Simulation summary

At the r²SCAN+D3(BJ)-ATM level, BaCaLa₂O₅ in Immm, orthorhombic (remark: doubtful) shows an orientationally averaged effective hole mass (harmonic average) of 1.004 mₑ.
According to HLE17, Cd₃Hg₅S₆Se₂ in P3m1, trigonal has an orientationally averaged effective hole mass (harmonic average) of 0.266 mₑ.
According to r2SCAN meta-GGA, Li₁₂BiSb₃ in Pm3̄m, cubic has an orientationally averaged effective hole mass (harmonic average) of 0.280 mₑ and an energy relative to the composition-weighted average of Li₃Sb and Li₃Bi in their Fm3̄m forms of 0.575 meV/atom.
At the MS1 level, GaAl₃As₃Sb in Pmm2, orthorhombic (remark: doubtful: the cell isn't fully relaxed) shows an orientationally averaged effective hole mass (harmonic average) of 0.219 mₑ.
According to DFT-LDA, InPbCrF₆ in P3, trigonal (remark: doubtful) has an orientationally averaged effective hole mass (harmonic average) of 4.638 mₑ.
According to r2SCAN meta-GGA, RbLiHgSe₂ in I4̄m2, tetragonal has an orientationally averaged effective hole mass (harmonic average) of 0.380 mₑ.
According to optPBE-vdW, Si₂Sb₂Te₃Se₃ in P1, triclinic has an orientationally averaged effective hole mass (harmonic average) of 0.715 mₑ, a largest normal-mode wavenumber at the simulation cell's Brillouin-zone center of 492.4 1/cm and an energy relative to the composition-weighted average of SiSbTe₃ and SiSbSe₃ in their R3̄ forms of 4.029 meV/atom.
According to WC, LiHfPdAl in F4̄3m, cubic has an orientationally averaged effective hole mass (harmonic average) of 0.677 mₑ.
At the DFT (PBEsol) level, LiInTe2 in P3m1 shows an orientationally averaged effective hole mass (harmonic average) of 0.370 mₑ.
According to TASK, KO3At in R3c has an orientationally averaged effective hole mass (harmonic average) of 0.383 mₑ.
At the DFT (PBEsol) level, Ag₂Al₂Se₃Te in C2, monoclinic shows an orientationally averaged effective hole mass (harmonic average) of 0.283 mₑ, a modulus of rigidity (Hill average) of 17.85 GPa, a VRH Young's modulus of 48.56 GPa, a largest normal-mode wavenumber at the simulation cell's Brillouin-zone center of 348.0 1/cm, a polycrystalline Poisson's ratio ν (Hill average) of 0.360 and a polycrystalline longitudinal sound velocity of 3.971 km/s.
At the HISS level, Al₂Si₂S₃O₃ in P1, triclinic shows an orientationally averaged effective hole mass (harmonic average) of 1.109 mₑ, a modulus of rigidity (Hill average) of 64.36 GPa, a VRH Young's modulus of 162.3 GPa, a largest normal-mode wavenumber at the simulation cell's Brillouin-zone center of 903.7 1/cm, a polycrystalline Poisson's ratio ν (Hill average) of 0.261 and a polycrystalline longitudinal sound velocity of 8.169 km/s.
According to DFT (PBEsol), LaLuCu2O4 in P-3m1 (remark: doubtful) has an orientationally averaged effective hole mass (harmonic average) of 2.461 mₑ.
According to r²SCAN-L, Mg₂HgZn₃Te₆ in P3m1, trigonal has an orientationally averaged effective hole mass (harmonic average) of 0.286 mₑ.
According to DFT (PBEsol), LaZr₂NbO₈ in I4̄, tetragonal (remark: doubtful) has an orientationally averaged effective hole mass (harmonic average) of 2.183 mₑ.
According to DFT (PBEsol), YIn₄P₅ in I4̄m2, tetragonal has an orientationally averaged effective hole mass (harmonic average) of 0.363 mₑ, an elastic stiffness coefficient c11 of 106.1 GPa, an elastic stiffness coefficient c12 of 32.20 GPa, an elastic stiffness coefficient c13 of 52.79 GPa and an elastic stiffness coefficient c33 of 90.83 GPa.
According to mBEEF, HfZrSnSe₆ in P312, trigonal has an orientationally averaged effective hole mass (harmonic average) of 0.590 mₑ.
At the r2SCAN meta-GGA level, Si₅GeS₁₂ in C2, monoclinic (remark: doubtful) shows an orientationally averaged effective hole mass (harmonic average) of 2.865 mₑ.
At the HLE16 level, Sr₂Ge in Fm3̄m, cubic shows an orientationally averaged effective hole mass (harmonic average) of 0.811 mₑ.
According to r2SCAN meta-GGA, Li₃Ag₂AuF₆ in C2/m, monoclinic (remark: doubtful) has an orientationally averaged effective hole mass (harmonic average) of 0.933 mₑ.
According to DFT-LDA, LiNbOsPb in F4̄3m, cubic has an orientationally averaged effective hole mass (harmonic average) of 0.476 mₑ, a modulus of rigidity (Hill average) of 59.82 GPa, a VRH Young's modulus of 161.4 GPa, an elastic stiffness coefficient c11 of 233.7 GPa and an elastic stiffness coefficient c12 of 150.0 GPa.
According to DFT (PBEsol), ordered Ga₀.₂Al₀.₈P in Imm2, orthorhombic has an orientationally averaged effective hole mass (harmonic average) of 0.317 mₑ, a modulus of rigidity (Hill average) of 46.96 GPa, a VRH Young's modulus of 119.3 GPa, a polycrystalline Poisson's ratio ν (Hill average) of 0.270 and a theoretical Vickers hardness (H_v, empirical model) of 7.091 GPa.
According to DFT-LDA, Zn₃Se₂O in Cmc2₁, orthorhombic has an orientationally averaged effective hole mass (harmonic average) of 0.819 mₑ.
According to r²SCAN+D4, Cd₂Mg₃ZnS₆ in Cm, monoclinic has an orientationally averaged effective hole mass (harmonic average) of 0.622 mₑ.
At the TASK level, Au₃VSe₄ in P4̄3m, cubic shows an orientationally averaged effective hole mass (harmonic average) of 0.428 mₑ.
At the r²SCAN+D3(BJ) level, Hg₃Zn₃Se₃STe₂ in Cm, monoclinic shows an orientationally averaged effective hole mass (harmonic average) of 0.138 mₑ and an energy relative to the composition-weighted average of Hg₃Zn₃Se₄Te₂ and Hg₃Zn₃S₄Te₂ in their Cm forms of -3.886 meV/atom.
At the HSE06 hybrid DFT level, Na₂AcYTe₃S in Pm, monoclinic shows an orientationally averaged effective hole mass (harmonic average) of 0.469 mₑ.
According to PBEsol+D3(BJ), CdHgZn2Se4 in P-42m (remark: doubtful: the gap is so narrow that the bands may be inverted) has an orientationally averaged effective hole mass (harmonic average) of 0.075 mₑ.
At the BEEF-vdW level, ordered GaP₀.₈Sb₀.₂ in I4̄, tetragonal shows an orientationally averaged effective hole mass (harmonic average) of 0.199 mₑ.
According to r2SCAN meta-GGA, AgCuF6 in R-3 (remark: doubtful) has an orientationally averaged effective hole mass (harmonic average) of 1.361 mₑ.
According to r2SCAN meta-GGA, LiTl₂GaF₆ in P3̄m1, trigonal (remark: doubtful) has an orientationally averaged effective hole mass (harmonic average) of 1.673 mₑ.
At the HISS level, KRbLaYS₄ in P2/m, monoclinic shows an orientationally averaged effective hole mass (harmonic average) of 0.662 mₑ, a modulus of rigidity (Hill average) of 26.62 GPa, a VRH Young's modulus of 66.48 GPa, a largest normal-mode wavenumber at the simulation cell's Brillouin-zone center of 278.7 1/cm, a polycrystalline Poisson's ratio ν (Hill average) of 0.248 and a polycrystalline longitudinal sound velocity of 4.751 km/s.